First-principles data

Cu$_4$ScInAl$_2$Se$_8$ (Amm2) by r2SCAN → conduction-band effective mass 0.16 m₀
Sc6NiZn5 (Cmmm), (010) surface, 6.9 Å film by r²SCAN+rVV10 → work function φ 4.09 eV
ZrAu$_6$Ag (C2/m), neutral Au vacancy (next to 2 Ag, 8 Au and 2 Zr), supercell size: 32 atoms by r2SCAN → near-Fermi-level density of states (DOS, window half-width ≈ 0.4 eV) 0.392 states/eV per atom
YZrSb (I4/mmm), neutral Zr vacancy, 30-atom cell, chemical potentials of the pure elements by LDA (remark: doubtful: it includes the strain energy of another functional's geometry) → defect formation enthalpy ΔH$_f$ 1.87 eV
CdMnBr$_4$ (R$\bar{3}$m), Fe dopant on a Mn site, 1 out of 4 by r²SCAN+rVV10 → calculated largest energy gap near the Fermi level 1.057 eV, calculated ε(lowest unoccupied) − ε(highest occupied) 0.000 eV
RbTl3I4 (Cmmm), neutral O interstitial, 32-atom cell by DSH → calculated largest energy gap near the Fermi level 3.398 eV, calculated ε(lowest unoccupied) − ε(highest occupied) 3.398 eV
GdAlO$_3$ perovskite, Dy dopant on a Gd site, dopant: Dy, 25% by PBEsol → cell length a 5.312 angstrom, cell parameter along the b axis 7.415 angstrom, c lattice constant 5.217 angstrom, mean distance between the dopant and its 8 nearest neighbours 2.418 angstrom, ΔV/V (per-atom volumes) -0.340 %
MgFe$_3$O$_5$ (Cmcm) by PBEsol (remark: not the ground state; doubtful) → average volume per atom 9.3 Å³ per atom
Mg$_3$Cd$_3$Se$_2$Te$_4$ (P3m1), Zn dopant on a Mg site (site 2 of 3), 1 out of 9 by PET-MAD-S 1.6 (machine-learned potential) → energy of substitution 1.07 eV
Ti$_3$TaC (C2/m) by r²SCAN+SOC → near-Fermi-level density of states (DOS, window half-width ≈ 0.4 eV) 0.879 states/eV per atom
Hf$_2$IrSi$_2$ (P4/mbm) by rMS-RPBEl → average volume per atom 16.1 Å³ per atom
SrSn2Te3 (Immm), (100) surface, 9.1 Å film by PBEsol → EA 3.29 eV
CaMg8Cu4 (C2/m), neutral H interstitial, 26-atom cell by PBEsol → near-Fermi-level density of states (DOS, window half-width ≈ 0.4 eV) 0.410 states/eV per atom
TaMo$_3$Se$_6$Te$_2$ (P1), neutral Se vacancy (site 5 of 6), supercell size: 24 atoms by HSE06 → near-Fermi-level density of states (DOS, window half-width ≈ 0.4 eV) 0.078 states/eV per atom
CsPH (P1), neutral H vacancy (3-fold site), 36-atom cell, from the pure elements by HSE06 → defect formation enthalpy ΔH$_f$ 0.66 eV
Zr$_2$TaSi$_2$ (P4/mbm), (100) face, slab thickness = 17.1 Å by r²SCAN+SOC (remark: doubtful: it includes the strain energy of another functional's geometry) → E$_{surf}$ 2.70 J/m2